crystal, method, remark, result
Zn0.5625Cd0.4375Se/Zn0.4375Cd0.0625Mg0.5Se on Zn0.625Cd0.375Se(001), HSE06+SOC, -, barrier height for electrons going from the first layer to the second layer 0.541 eV; barrier height for holes going from the first layer to the second layer 0.435 eV; calculated E_g(first layer) 1.80 eV; calculated E_g(second layer) 2.77 eV
"Zn0.1875Cd0.125Mg0.6875S/MgS0.3125Se0.4375Te0.25 interface, (001) orientation, at the in-plane lattice constant of Zn0.3125Mg0.6875Se", HSE06+SOC, -, barrier height for electrons going from the first layer to the second layer 0.227 eV; barrier height for holes going from the first layer to the second layer -0.923 eV; calculated E_g(first layer) 3.57 eV; calculated E_g(second layer) 2.88 eV
"InGaSb (In content 18.75%)/AlAsSb (Sb content 87.5%) interface, (001) orientation, at the in-plane lattice constant of In0.1875Ga0.8125Sb", HSE06+SOC, -, barrier height for electrons going from the first layer to the second layer 0.543 eV; barrier height for holes going from the first layer to the second layer 0.464 eV; calculated E_g(first layer) 0.372 eV; calculated E_g(second layer) 1.38 eV
"InGaAs (In content 31.25%)/GaAsP (P content 18.75%) interface, (001) orientation, at the in-plane lattice constant of GaAs", HSE06+SOC, -, barrier height for electrons going from the first layer to the second layer 0.391 eV; barrier height for holes going from the first layer to the second layer 0.190 eV; calculated E_g(first layer) 0.878 eV; calculated E_g(second layer) 1.46 eV
In0.4375Al0.5625As/In0.625Ga0.375As on InP(001), HSE06+SOC, -, barrier height for electrons going from the first layer to the second layer -0.677 eV; barrier height for holes going from the first layer to the second layer -0.315 eV; calculated E_g(first layer) 1.53 eV; calculated E_g(second layer) 0.536 eV
"AlGaAs (Al content 12.5%)/In0.125Al0.0625Ga0.8125As0.1875P0.8125 interface, (001) orientation, at the in-plane lattice constant of GaAs", HSE06+SOC, -, barrier height for electrons going from the first layer to the second layer 0.144 eV; barrier height for holes going from the first layer to the second layer 0.229 eV; calculated E_g(first layer) 1.44 eV; calculated E_g(second layer) 1.81 eV
"InGaAs (In content 31.25%)/In0.125Ga0.875As0.6875Sb0.3125 interface, (001) orientation, at the in-plane lattice constant of GaAs", HSE06+SOC, -, barrier height for electrons going from the first layer to the second layer 0.253 eV; barrier height for holes going from the first layer to the second layer -0.387 eV; calculated E_g(first layer) 0.878 eV; calculated E_g(second layer) 0.745 eV
Si0.03125Ge0.96875/ZnSe0.9375Te0.0625 on GaAs(110), HSE06+SOC, this method failed a lab check: barrier for electrons, barrier height for electrons going from the first layer to the second layer 0.0698 eV